| Formula | Symmetry | Method | Formation energy [eV per atom] |
|---|---|---|---|
| monoclinic Sn₂SiSeS₃ | Cm | PET-OMAD-S (machine-learned potential) | -0.5 |